Calculated properties

Q: What does transition-state theory on optB88-vdW//r²SCAN+rVV10 (no better than guessing on published processes) give for the initial uptake of (2,4-dimethylpentadienyl)(ethylcyclopentadienyl)ruthenium with no inhibitor on bare Ru(0001) versus amorphous TiO2 with 4.1 OH per nm² (precursor at 10 Pa) (remark: r2SCAN+rVV10 missed its lab check on sticking probabilities; first steps on ideal surfaces, not a film's selectivity; one patch of a glass that a learned potential made; this approach missed its lab check on selectivity; uptake on Ru(0001) may be too high; uptake on TiO2 may be too low)?
A: The log10 of the uptake rate ratio of Ru(0001) to TiO₂ at 150 °C is 0.0 and the log10 of the uptake rate ratio of Ru(0001) to TiO₂ at 350 °C is 1.8.